First-principles data

KGdTe2O8 (space group Cmcm) | r²SCAN | electron density of states mass 0.35 m_e | effective density of conduction states at 300 K 5.2e+18 per cm³ | distance to the next conduction band of its spin 1.24 eV | distance to the conduction bottom of the other spin 0.08 eV | hole mass 2.3 m_e | hole density of states mass 2.2 m_e
K₄In₂Si₈O₂₁ (space group No. 14) | r²SCAN | electron density of states mass 0.53 m_e | effective density of conduction states at 300 K 9.7e+18 per cm³ | distance to the next conduction band 0.90 eV | hole mass 21 m_e | hole density of states mass 14 m_e | effective density of valence states at 300 K 1.3e+21 per cm³
BaCuBr₄ (space group No. 119) | r²SCAN+rVV10 | electron density of states mass 8.6 m_e | effective density of conduction states at 300 K 6.3e+20 per cm³ | distance to the next conduction band of its spin 2.61 eV | hole mass 2.2 m_e | hole density of states mass 5.4 m_e | effective density of valence states at 300 K 3.2e+20 per cm³
Mn3Ta2O8 (space group I41/a) | r²SCAN+U | electron density of states mass 13 m_e | effective density of conduction states at 300 K 1.1e+21 per cm³ | distance to the next conduction band of its spin 0.10 eV | hole density of states mass 19 m_e | effective density of valence states at 300 K 2.1e+21 per cm³ | distance to the next valence band of its spin 0.16 eV
ZrHSCl (space group No. 160) | r²SCAN+rVV10 | electron density of states mass 4.6 m_e | effective density of conduction states at 300 K 2.4e+20 per cm³ | distance to the next conduction band 0.13 eV | hole mass 0.96 m_e | hole density of states mass 5.7 m_e | effective density of valence states at 300 K 3.4e+20 per cm³
alpha-Ho₂Si₂O₇ | r²SCAN | electron density of states mass 0.53 m_e | effective density of conduction states at 300 K 9.7e+18 per cm³ | distance to the next conduction band 0.45 eV | hole mass 16 m_e | hole density of states mass 8.6 m_e | effective density of valence states at 300 K 6.3e+20 per cm³
magnesium ultraphosphate (MgP₄O₁₁) (space group No. 14) | r²SCAN | electron density of states mass 0.57 m_e | effective density of conduction states at 300 K 1.1e+19 per cm³ | distance to the next conduction band 0.10 eV | hole mass 5.4 m_e | hole density of states mass 10 m_e | effective density of valence states at 300 K 7.9e+20 per cm³
LiTa3O8 (space group P21/c) | r²SCAN | electron density of states mass 3.8 m_e | effective density of conduction states at 300 K 1.8e+20 per cm³ | distance to the next conduction band 0.00 eV | hole mass 3.7 m_e | hole density of states mass 5.4 m_e | effective density of valence states at 300 K 3.1e+20 per cm³
RbLiCe2S4 (space group Cmcm) | r²SCAN+rVV10 | electron density of states mass 1.1 m_e | effective density of conduction states at 300 K 3e+19 per cm³ | distance to the next conduction band of its spin 0.00 eV | hole density of states mass 29 m_e | effective density of valence states at 300 K 3.9e+21 per cm³ | distance to the next valence band of its spin 0.00 eV
CsKSiTeS₂ (space group No. 12) | r²SCAN+rVV10 | electron density of states mass 1.1 m_e | effective density of conduction states at 300 K 3e+19 per cm³ | distance to the next conduction band 0.55 eV | hole mass 1.3 m_e | hole density of states mass 1.3 m_e | effective density of valence states at 300 K 3.7e+19 per cm³
Ag2CO3 (space group P21/m) | r²SCAN | electron density of states mass 0.90 m_e | effective density of conduction states at 300 K 2.1e+19 per cm³ | distance to the next conduction band 1.63 eV | hole mass 1.2 m_e | hole density of states mass 2.8 m_e | effective density of valence states at 300 K 1.2e+20 per cm³
silicon (Si) (space group No. 12) | r²SCAN | electron density of states mass 0.53 m_e | effective density of conduction states at 300 K 9.8e+18 per cm³ | distance to the next conduction band 0.95 eV | hole mass 0.29 m_e | hole density of states mass 0.29 m_e | effective density of valence states at 300 K 4e+18 per cm³; vs expt.: Si (Fd-3m): hole mass = 0.52 m_e (density-of-states, heavy and light bands, split-off band excluded)